First-principles data

When Al on C's site next to N on C's site in C (Fd-3m) (charge +1, spin 1/2, about Cs symmetry, nucleus: C with 4 C at 1.49 to 1.56 Å, 1.49 Å from the atom with the most spin, mean of 2 alike) is calculated with PBEsol on HSE06 geometries (remark: probably depends on the cell's size), the isotropic ¹³C hyperfine coupling a is -3.48 MHz, the axial ¹³C hyperfine coupling b (A∥ = a + 2b) is 1.73 MHz and the net spin on the atom (in its Voronoi cell) is 0.010 electrons.
When interstitial Si in 3C-SiC (F-43m) (3C polytype, charge +3, spin 1/2, about C3v symmetry, nucleus: C with 5 Si at 1.82 to 2.02 Å, 1.82 Å from the atom with the most spin) is calculated with DD-PBE0 on HSE06 geometries (remark: the cell is far too small for this state), the isotropic ¹³C hyperfine coupling a is 62.4 MHz, the axial ¹³C hyperfine coupling b (A∥ = a + 2b) is 0.13 MHz and the net spin on the atom (in its Voronoi cell) is 0.009 electrons.